Formula & Space group & System & Theory & Remark & Result \\
\hline
Bi₂InTaO₇ & Imma, #74 & gap: HSE06, wavelength: 1550, height: 310 & MPB, on r2SCAN with the gap of HSE06 & - & least pitch of two waveguides at 1550 nm 1753 nm \\
KAuSe2 & P4/mbm & - & perturbation theory (r2SCAN) & - & electronic permittivity, as AMSET was given it 7.4 \\
Ca4NiO6 & R-3c & - & DFT-r2SCAN & - & magnetic moment 0.00 μB per atom \\
Na3CuFe2O6 & C2/m & - & r2SCAN+U & - & shear modulus 80 GPa; Young's modulus 198 GPa \\
ZnAlAsSe & Pmn2₁, #31 & - & G0W0@r2SCAN (with r2SCAN's spin-orbit coupling added) & - & computed least direct gap by G0W0 with spin-orbit coupling 2.81 eV; computed excess of the least direct gap over the band gap by G0W0 with spin-orbit coupling 0.00 eV \\
Mn3Pd5 & Cmmm & - & DFT-r2SCAN & - & magnetic moment 0.53 μB per atom \\
PbY₂Te₄ & C2/m, #12 & (100)-oriented surface & r2SCAN+rVV10 & - & ionization energy 4.68 eV \\
HgBiSb & R3m, #160 & - & r2SCAN+rVV10 & - & bulk modulus 20 GPa \\
MgNi₂F₆ & P3̄1m, #162 & temperature: 300 & DFT-HSE06 & - & share of the heat-carrying phonons' scattering that is by four-phonon collisions at 300 K by the Boltzmann equation in HSE06 6.0 %; free path beyond which half of the heat is carried at 300 K by the Boltzmann equation in HSE06 18.2 nm \\
CaHoFe₂O₆ & Pmn2₁, #31 & - & DFT-r2SCAN & - & formation energy -2.56 eV per atom \\
Ti₂S & Pnnm, #58 & - & DFT-r2SCAN & - & formation energy -1.21 eV per atom \\
HfCrB₄ & Cmmm, #65 & - & DFT-r2SCAN & - & density 8.53 g/cm³; energy above competing phases 22 meV/atom; cohesive energy 6.46 eV/atom; states at Fermi level 0.24 per eV per atom \\
CaIrF₆ & R3̄, #148 & - & DFT-r2SCAN & the magnetic order is undecided & largest atomic moment 0.53 μB; magnetisation 0.10 T \\
NiAuIn₄ & P4/mmm, #123 & - & DFT-r2SCAN & - & shear modulus 33 GPa; Young's modulus 88 GPa \\
KCrV₂O₇ & P2/c, #13 & - & the spin-polarised Bethe-Salpeter equation (on G0W0's levels from HSE06) & - & energy of the lowest d-d exciton by the Bethe-Salpeter equation 2.14 eV \\
NaSrZrSbO6 & F-43m & - & r2SCAN+rVV10 & - & bulk modulus 178 GPa \\
Y4RuIn3 & Im-3m & - & DFT-r2SCAN & - & volume 24.6 Å³ per atom \\
HgBeS₂ & Pna2₁, #33 & - & DFT-HSE06 & - & computed band gap 2.61 eV \\
Ba₃Ta₄O₁₂ & Im3̄m, #229 & temperature: 300, mass of: Ta, mass: 92.9 & Boltzmann equation in r2SCAN, with Ta's mass set to 92.9 & - & mean width of the phonons, as a share of their frequency, at 300 K by the Boltzmann equation in r2SCAN, with one element's mass changed 1.33 %; share of the lattice thermal conductivity that is tunnelling between modes at 300 K by the Boltzmann equation in r2SCAN, with one element's mass changed 5.42 %; share of the heat-carrying phonons' scattering that is by four-phonon collisions at 300 K by the Boltzmann equation in r2SCAN, with one element's mass changed 2.8 %; free path beyond which half of the heat is carried at 300 K by the Boltzmann equation in r2SCAN, with one element's mass changed 54.8 nm \\
Tm₆RuO₁₂ & R3̄, #148 & - & Meep, on r2SCAN & - & wire-grid extinction ratio at 193 nm 14.0 dB; wire-grid transmittance at 193 nm 46 % \\
Nb4SnC2 & Cmcm & - & DFT-r2SCAN & - & density 8.18 g/cm³; energy above competing phases 110 meV/atom; cohesive energy 6.74 eV/atom; states at Fermi level 0.50 per eV per atom \\
Sr₆Nb₇O₂₁ & R3̄, #148 & - & r2SCAN+rVV10 & - & bulk modulus 198 GPa \\
Ca₂ZrO₄ & P4₁22, #91 & - & DFT-r2SCAN & - & volume 14.8 Å³ per atom \\
Sr₂Mn₂O₅ & Pbam, #55 & - & derived from displacements and Berry phases for the dielectric response (r2SCAN) & - & lowest polar vibration 144 cm⁻¹ \\